harmonic transition-state theory on r²SCAN+rVV10//rev-vdW-DF2 run on W(C2H5)F4* dissociation into WF4* and C2H5* on W(110) (remark: the same calculation in rev-vdW-DF2 missed its lab check on barriers) finished: log10 of the forward rate constant in s⁻¹ at 200 °C = 10.3, log10 of the forward rate constant in s⁻¹ at 300 °C = 10.7, log10 of the forward rate constant in s⁻¹ at 400 °C = 10.9, 300 °C reverse rate constant per site at unit coverages, log10(k/s⁻¹) = 2.9
harmonic transition-state theory on RPBE//rev-vdW-DF2 run on elementary step *Al(N(CH3)2)F → *Al(N(CH3)2) + *F on the Al termination of Al3Ta(110) finished: log10 of the forward rate constant in s⁻¹ at 200 °C = 3.0, log10 of the forward rate constant in s⁻¹ at 300 °C = 4.6, log10 of the forward rate constant in s⁻¹ at 400 °C = 5.8, 300 °C reverse rate constant per site at unit coverages, log10(k/s⁻¹) = 12.3
harmonic transition-state theory on r²SCAN+rVV10//rev-vdW-DF2 run on the reaction Me-amd* + CH3CH2OH* → HMe-amd* + CH3CH2O* on Cu(111), HMe-amd: N,N'-dimethylacetamidine, Me-amd: N,N'-dimethylacetamidinate (remark: the same calculation in rev-vdW-DF2 missed its lab check on barriers) finished: log10 of the forward reaction rate per site in s⁻¹ at unit coverages and 200 °C = 12.6, log10 of the forward reaction rate per site in s⁻¹ at unit coverages and 300 °C = 12.3, log10 of the forward reaction rate per site in s⁻¹ at unit coverages and 400 °C = 12.1, 300 °C reverse rate constant per site at unit coverages, log10(k/s⁻¹) = 11.7
harmonic transition-state theory on rev-vdW-DF2 run on bond scission of adsorbed CH3NH2 that gives CH3* and NH2* on the Si-terminated (10-12) surface of TaSi2 (remark: this method missed its lab check on barriers) finished: log10 of the forward rate constant in s⁻¹ at 200 °C = -2.2, log10 of the forward rate constant in s⁻¹ at 300 °C = 0.8, log10 of the forward rate constant in s⁻¹ at 400 °C = 3.0, 300 °C reverse rate constant per site at unit coverages, log10(k/s⁻¹) = -10.2, reactive sticking coefficient at 300 °C (log10) = -7.7
harmonic transition-state theory on RPBE//rev-vdW-DF2 run on the reaction IrCl* → Ir* + Cl* on Ir(111) precovered with 7.8 CO per nm², 1.03 nm² cell (remark: the layer rearranges into a higher form than its reference, and a lower one may exist) finished: log10 of the forward rate constant in s⁻¹ at 200 °C = -7.7, log10 of the forward rate constant in s⁻¹ at 300 °C = -4.2, log10 of the forward rate constant in s⁻¹ at 400 °C = -1.8, 300 °C reverse rate constant per site at unit coverages, log10(k/s⁻¹) = 6.4
harmonic transition-state theory on r²SCAN+rVV10//rev-vdW-DF2 run on the reaction Al(CH3)3* + RuCl2(CO)3* → Al(CH3)3Cl* + RuCl(CO)3* on Ru(0001) (remark: the same calculation in rev-vdW-DF2 missed its lab check on barriers; only an estimate, as no saddle converged; further bonds break past the saddle) finished: log10 of the forward reaction rate per site in s⁻¹ at unit coverages and 200 °C = 5.5, log10 of the forward reaction rate per site in s⁻¹ at unit coverages and 300 °C = 6.6, log10 of the forward reaction rate per site in s⁻¹ at unit coverages and 400 °C = 7.5
harmonic transition-state theory on r²SCAN+rVV10//rev-vdW-DF2 run on reaction Mo(acac)3* + H* → Mo(acac)2* + Hacac* on Mo(110), Hacac: acetylacetone (enol), acac: acetylacetonate (remark: the same calculation in rev-vdW-DF2 missed its lab check on barriers; the saddle is only one stage's, and another may be higher; a much lower path may exist; DFT didn't follow the whole path) finished: log10 of the forward reaction rate per site in s⁻¹ at unit coverages and 200 °C = -12.6, log10 of the forward reaction rate per site in s⁻¹ at unit coverages and 300 °C = -7.9, log10 of the forward reaction rate per site in s⁻¹ at unit coverages and 400 °C = -4.5, 300 °C reverse rate constant per site at unit coverages, log10(k/s⁻¹) = -4.9
harmonic transition-state theory on RPBE//rev-vdW-DF2 run on reaction Ti(N(CH3)2)* + H* → Ti* + HN(CH3)2* on Si-terminated C49-TiSi2(021) (axes a < c < b) finished: log10 of the forward reaction rate per site in s⁻¹ at unit coverages and 200 °C = -12.1, log10 of the forward reaction rate per site in s⁻¹ at unit coverages and 300 °C = -7.9, log10 of the forward reaction rate per site in s⁻¹ at unit coverages and 400 °C = -5.0, 300 °C reverse rate constant per site at unit coverages, log10(k/s⁻¹) = 1.5
harmonic transition-state theory on RPBE//rev-vdW-DF2 run on reaction RhO(cod)* → Rh(cod)* + O* on Rh(211), cod: 1,5-cyclooctadiene finished: log10 of the forward rate constant in s⁻¹ at 200 °C = 11.0, log10 of the forward rate constant in s⁻¹ at 300 °C = 11.3, log10 of the forward rate constant in s⁻¹ at 400 °C = 11.6, 300 °C reverse rate constant per site at unit coverages, log10(k/s⁻¹) = 5.5
harmonic transition-state theory on rev-vdW-DF2 run on reaction BC* → B* + C* on Si-terminated MnP-type RhSi(011) (axes b < a < c) (remark: this method missed its lab check on barriers; only an estimate, as no saddle converged) finished: log10 of the forward rate constant in s⁻¹ at 200 °C = -6.7, log10 of the forward rate constant in s⁻¹ at 300 °C = -3.3, log10 of the forward rate constant in s⁻¹ at 400 °C = -0.9, 300 °C reverse rate constant per site at unit coverages, log10(k/s⁻¹) = 6.3
harmonic transition-state theory on RPBE//rev-vdW-DF2 run on splitting of adsorbed Ta(NH2)F into adsorbed Ta(NH)F and one hydrogen adatom on the nitrogen-terminated (10-11) plane of epsilon-phase TaN finished: log10 of the forward rate constant in s⁻¹ at 200 °C = 4.8, log10 of the forward rate constant in s⁻¹ at 300 °C = 6.3, log10 of the forward rate constant in s⁻¹ at 400 °C = 7.3, 300 °C reverse rate constant per site at unit coverages, log10(k/s⁻¹) = -2.6
harmonic transition-state theory on optB88-vdW//rev-vdW-DF2 run on the reaction AlH(acac)* → AlH* + acac* on Al-terminated RuAl(100), acac: acetylacetonate (remark: the same calculation in rev-vdW-DF2 missed its lab check on barriers; an earlier saddle may be higher; the saddle is mainly another motion than the bond's breaking) finished: log10 of the forward rate constant in s⁻¹ at 200 °C = -2.9, log10 of the forward rate constant in s⁻¹ at 300 °C = 0.2, log10 of the forward rate constant in s⁻¹ at 400 °C = 2.3, 300 °C reverse rate constant per site at unit coverages, log10(k/s⁻¹) = 10.4
harmonic transition-state theory on RPBE//rev-vdW-DF2 run on cleavage of hydrogen from surface-bound NbH2, with NbH and H both staying adsorbed, on NbSi2(10-12) terminated by silicon (remark: the surface itself rearranges) finished: log10 of the forward rate constant in s⁻¹ at 200 °C = 8.9, log10 of the forward rate constant in s⁻¹ at 300 °C = 9.7, log10 of the forward rate constant in s⁻¹ at 400 °C = 10.2, 300 °C reverse rate constant per site at unit coverages, log10(k/s⁻¹) = 10.0
harmonic transition-state theory on RPBE//rev-vdW-DF2 run on dissociation of adsorbed NO into adsorbed N and O on Al-terminated θ-CuAl2(001) (remark: the saddle has no imaginary mode on a rigid slab; the surface itself rearranges) finished: log10 of the forward rate constant in s⁻¹ at 200 °C = 10.7, log10 of the forward rate constant in s⁻¹ at 300 °C = 11.1, log10 of the forward rate constant in s⁻¹ at 400 °C = 11.4, 300 °C reverse rate constant per site at unit coverages, log10(k/s⁻¹) = -19.3
harmonic transition-state theory on optB88-vdW//rev-vdW-DF2 run on OH* → H* + O* on Ni/Si-terminated NiSi(111) (remark: the same calculation in rev-vdW-DF2 missed its lab check on barriers) finished: log10 of the forward rate constant in s⁻¹ at 200 °C = 3.2, log10 of the forward rate constant in s⁻¹ at 300 °C = 4.7, log10 of the forward rate constant in s⁻¹ at 400 °C = 5.8, 300 °C reverse rate constant per site at unit coverages, log10(k/s⁻¹) = 0.1
harmonic transition-state theory on optB88-vdW//rev-vdW-DF2 run on elementary step SiClF3* → SiClF2* + F* on the Si-terminated (011) surface of PtSi (axes b < a < c) (remark: the same calculation in rev-vdW-DF2 missed its lab check on barriers) finished: log10 of the forward rate constant in s⁻¹ at 200 °C = 2.3, log10 of the forward rate constant in s⁻¹ at 300 °C = 4.0, log10 of the forward rate constant in s⁻¹ at 400 °C = 5.2, 300 °C reverse rate constant per site at unit coverages, log10(k/s⁻¹) = -5.2, reactive sticking coefficient at 300 °C (log10) = -8.8